{"formula": "tetragonal perovskite VPbO₃", "case": "ferromagnetic (110) planes stacked antiferromagnetically", "xc": "LDA", "maximum local spin moment [μB]": 1.001}